Computed values

Ag4(AsO4)Cl in P21
functional: r²SCAN with spin-orbit coupling
Rashba coupling strength α_R at the bottom of the conduction band in r2SCAN: 0.03 eV Å
ΔE_valley (VBM, r2SCAN): 0.000 meV